First-principles data

| compound | space group | method | result |
|---|---|---|---|
| (01-1)-oriented B2 O23 Si8 Zn4 surface | #1 | r²SCAN | specific surface energy 1.1 J m-2 |
| Co8 Mn3 Si5 | #221 | r²SCAN | formation enthalpy -0.5 eV/atom |
| O8 Pd3 Sn1 | #10 | r²SCAN | incompressibility 115 GPa |
| H4 Hf1 Mg1 | #186 | r²SCAN | average volume per atom 9 Å³ per atom |